| Formula | Space group | Method | Result |
|---|---|---|---|
| LaTl2RbI6 | R3 | r2SCAN+rVV10 | field gradient Vzz (Rb) 1.91 ×10²¹ V/m²; field gradient's asymmetry (Rb) 0.00; quadrupole coupling size (Rb) 6.17 MHz; highest NQR line (Rb) 3.09 MHz; field gradient Vzz (La) -0.82 ×10²¹ V/m²; field gradient's asymmetry (La) 0.00 |
| NpCaK2Se4 | P2/m | r2SCAN+rVV10 | field gradient Vzz (Ca) 0.78 ×10²¹ V/m²; field gradient's asymmetry (Ca) 0.21; quadrupole coupling size (Ca) 0.767 MHz; highest NQR line (Ca) 0.164 MHz |
| GaScO3 | P63/mmc | r²SCAN | field gradient Vzz (Sc) 4.58 ×10²¹ V/m²; field gradient's asymmetry (Sc) 0.00; quadrupole coupling size (Sc) 24.4 MHz; highest NQR line (Sc) 5.22 MHz; field gradient Vzz (Ga) -3.98 ×10²¹ V/m²; field gradient's asymmetry (Ga) 0.00 |
| Y4NS3 | I4/mmm | r²SCAN | field gradient Vzz (N) -3.56 ×10²¹ V/m²; field gradient's asymmetry (N) 0.00; quadrupole coupling size (N) 1.76 MHz; highest NQR line (N) 1.32 MHz |
| Cu4TeSeS2 | I-4 | r²SCAN | field gradient Vzz (Se) 5.02 ×10²¹ V/m²; field gradient's asymmetry (Se) 0.00 |
| K2PO3F | Pnma | r²SCAN | field gradient Vzz (P) 9.90 ×10²¹ V/m²; field gradient's asymmetry (P) 0.04; field gradient Vzz (F) 15.6 ×10²¹ V/m²; field gradient's asymmetry (F) 0.03 |
| Mg2BaLi2Si2 | R-3m | r²SCAN | field gradient Vzz (Li) 0.27 ×10²¹ V/m²; field gradient's asymmetry (Li) 0.00; quadrupole coupling size (Li) 0.262 MHz; highest NQR line (Li) 0.131 MHz; field gradient Vzz (Ba) -6.44 ×10²¹ V/m²; field gradient's asymmetry (Ba) 0.00 |
| PbTl4Se3 | P4/ncc | r2SCAN+rVV10 | field gradient Vzz (Tl) -11.7 ×10²¹ V/m²; field gradient's asymmetry (Tl) 0.33; field gradient Vzz (Pb) -20.3 ×10²¹ V/m²; field gradient's asymmetry (Pb) 0.00 |
| VTa2C2 | R-3m | r²SCAN | field gradient Vzz (Ta) -0.31 ×10²¹ V/m²; field gradient's asymmetry (Ta) 0.00; quadrupole coupling size (Ta) 23.9 MHz; highest NQR line (Ta) 5.11 MHz; field gradient Vzz (V) -1.43 ×10²¹ V/m²; field gradient's asymmetry (V) 0.00 |
| CaNiIn | Pnma | r²SCAN | field gradient Vzz (Ca) 1.39 ×10²¹ V/m²; field gradient's asymmetry (Ca) 0.52; quadrupole coupling size (Ca) 1.38 MHz; highest NQR line (Ca) 0.286 MHz; field gradient Vzz (Ni) 1.57 ×10²¹ V/m²; field gradient's asymmetry (Ni) 0.33 |
| Sc4Zn3In | R-3m | r²SCAN | field gradient Vzz (In) -0.22 ×10²¹ V/m²; field gradient's asymmetry (In) 0.00; quadrupole coupling size (In) 4.09 MHz; highest NQR line (In) 0.682 MHz |
| LaNi4In | Cmmm | r²SCAN | field gradient Vzz (La) 5.84 ×10²¹ V/m²; field gradient's asymmetry (La) 0.23; quadrupole coupling size (La) 29.1 MHz; highest NQR line (La) 6.20 MHz; field gradient Vzz (In) -12.4 ×10²¹ V/m²; field gradient's asymmetry (In) 0.14 |
| GaFeRb2Se4 | Fddd | r2SCAN+rVV10 | field gradient Vzz (Rb) 2.79 ×10²¹ V/m²; field gradient's asymmetry (Rb) 0.13; quadrupole coupling size (Rb) 9.00 MHz; highest NQR line (Rb) 4.51 MHz; field gradient Vzz (Fe) -0.86 ×10²¹ V/m²; field gradient's asymmetry (Fe) 0.90 |
| RuCo2Cr | P4/mmm | r²SCAN | field gradient Vzz (Cr) 0.58 ×10²¹ V/m²; field gradient's asymmetry (Cr) 0.00; quadrupole coupling size (Cr) 2.09 MHz; highest NQR line (Cr) 1.05 MHz; field gradient Vzz (Co) -1.53 ×10²¹ V/m²; field gradient's asymmetry (Co) 0.71 |
| ZrAl3-type TlPd3 | - | r²SCAN | field gradient Vzz (Tl) -1.18 ×10²¹ V/m²; field gradient's asymmetry (Tl) 0.00 |
| Au6Pd2Y | C2/m | r²SCAN | field gradient Vzz (Y) 0.97 ×10²¹ V/m²; field gradient's asymmetry (Y) 0.73; field gradient Vzz (Pd) -4.17 ×10²¹ V/m²; field gradient's asymmetry (Pd) 0.36; quadrupole coupling size (Pd) 66.5 MHz; highest NQR line (Pd) 19.5 MHz |
| C14H19NO | C2 | r2SCAN+rVV10 | field gradient Vzz (O) -13.0 ×10²¹ V/m²; field gradient's asymmetry (O) 0.57; quadrupole coupling size (O) 8.07 MHz; highest NQR line (O) 2.29 MHz; field gradient Vzz (N) -6.63 ×10²¹ V/m²; field gradient's asymmetry (N) 0.37 |
| Ba4YCo3O12 | Cm | r2SCAN+U | field gradient Vzz (Y) 0.87 ×10²¹ V/m²; field gradient's asymmetry (Y) 0.06 |
| LaPd2SnSb | P4/nmm | r²SCAN | field gradient Vzz (La) -0.08 ×10²¹ V/m²; field gradient's asymmetry (La) 0.00; quadrupole coupling size (La) 0.414 MHz; highest NQR line (La) 0.089 MHz; field gradient Vzz (Sn) 0.56 ×10²¹ V/m²; field gradient's asymmetry (Sn) 0.00 |
| CaSrS6 | C2 | r²SCAN | field gradient Vzz (Sr) -2.91 ×10²¹ V/m²; field gradient's asymmetry (Sr) 0.55; quadrupole coupling size (Sr) 21.5 MHz; highest NQR line (Sr) 3.49 MHz; field gradient Vzz (Ca) -2.37 ×10²¹ V/m²; field gradient's asymmetry (Ca) 0.36 |
| CrVAs4 | Cm | r²SCAN | field gradient Vzz (V) 2.68 ×10²¹ V/m²; field gradient's asymmetry (V) 0.38; quadrupole coupling size (V) 3.38 MHz; highest NQR line (V) 0.713 MHz; field gradient Vzz (Cr) -2.53 ×10²¹ V/m²; field gradient's asymmetry (Cr) 0.31 |
| C10H10CdCl2N2 | P21/c | r2SCAN+rVV10 | field gradient Vzz (Cl) -6.26 ×10²¹ V/m²; field gradient's asymmetry (Cl) 0.10; quadrupole coupling size (Cl) 12.4 MHz; highest NQR line (Cl) 6.19 MHz |
| Ag2ScYGe2 | P3m1 | r²SCAN | field gradient Vzz (Y) -1.09 ×10²¹ V/m²; field gradient's asymmetry (Y) 0.00; field gradient Vzz (Sc) -0.49 ×10²¹ V/m²; field gradient's asymmetry (Sc) 0.00; quadrupole coupling size (Sc) 2.63 MHz; highest NQR line (Sc) 0.564 MHz |
| In2AuPt2MgLa3 | Amm2 | r²SCAN | field gradient Vzz (Mg) 0.67 ×10²¹ V/m²; field gradient's asymmetry (Mg) 0.46; quadrupole coupling size (Mg) 3.20 MHz; highest NQR line (Mg) 0.925 MHz; field gradient Vzz (In) -4.18 ×10²¹ V/m²; field gradient's asymmetry (In) 0.13 |